First-principles data

Within r²SCAN, Os11IrSi12 [#1] is found to have an E_form of -0.37 eV/atom.

CS2 (carbon disulphide) [#64] was studied in rev-vdW-DF2, where its E_form equals 0.31 eV/atom.

Within rev-vdW-DF2, LiWN2 [#194] is found to have an E_form of -0.72 eV/atom.

Within GGA-PBEsol, Cs2Rb4O [#142] is found to have an E_form of -0.43 eV/atom.